Simulation summary

HfIrRh2 [P4/mmm], neutral Rh-on-Hf antisite, 32-atom cell, from the pure elements
functional: r2SCAN+D3(BJ)-ATM
formation energy: 3.52 eV

Sr$_3$HfV$_2$O$_9$ [P$\bar{3}$m1], neutral $\mathrm{H_{i}}$, 30-atom cell, chemical potentials of the pure elements
functional: HSE
remark: doubtful: it includes the strain energy of another functional's geometry
formation energy: 2.97 eV

La$_8$Ir$_3$Te$_4$Se [R$\bar{3}$m], neutral $\mathrm{La_{i}}$, 32-atom cell, chemical potentials of the pure elements
functional: r²SCAN
formation energy: 2.59 eV

Sr$_3$Al$_2$SnGe [Imm2], neutral $\mathrm{V_{Ge}}$, 35-atom cell, chemical potentials of the pure elements
functional: GGA-PBEsol
formation energy: 2.51 eV